DFT-HSE06 gives C₁₇H₁₇NO₄Zn (No. 5) a theoretical layer band gap of 5.27 eV.
r2SCAN+rVV10 predicts that PuI2Cl (Immm) has a theoretical layer band gap of 0.86 eV, a theoretical layer least direct gap within one spin of 0.90 eV and a theoretical layer band gap with spin-orbit coupling of 0.69 eV.
DFT-HSE06 predicts that GdYCBr₂ (No. 156) has a theoretical layer band gap of 1.32 eV.
DFT-HSE06 gives CrTiV₂O₁₀ (No. 115) a theoretical layer band gap of 2.74 eV.
DFT-HSE06 predicts that AgSbO(SeO₃)₂ (No. 63) has a theoretical layer band gap of 3.42 eV.
DFT-HSE06 gives CuP₁₅ (No. 2) a theoretical layer band gap of 2.15 eV.
DFT-HSE06 gives Sn3As2Te2S4 (R-3m) a theoretical layer band gap of 0.35 eV.
DFT-HSE06 predicts that MnPtCl₆ (No. 5) has a theoretical layer band gap of 2.96 eV.
DFT-HSE06 predicts that Na(H₃PO₄)(HSO₄) (No. 4) has a theoretical layer band gap of 7.26 eV.
r2SCAN+rVV10 predicts that Co2SbTe2 (P63/mmc) has a theoretical layer band gap of 0.00 eV.
DFT-HSE06 predicts that NpO2Br (P21/m) has a theoretical layer band gap of 2.35 eV.
r2SCAN+rVV10 gives AuAsSe (P21/c) a theoretical layer band gap of 1.48 eV, a theoretical layer least direct gap of 1.68 eV and a theoretical layer band gap with spin-orbit coupling of 1.44 eV.
DFT-HSE06 predicts that TiGeSe₄ (No. 36) has a theoretical layer band gap of 1.40 eV.
DFT-HSE06 gives PdGeSe₄ (No. 10) a theoretical layer band gap of 1.00 eV.
DFT-HSE06 predicts that lutetium(III) chloride (LuCl₃) (No. 148) has a theoretical layer band gap of 6.70 eV.
DFT-HSE06 gives RuBrCl5 (C2/c) a theoretical layer band gap of 1.99 eV.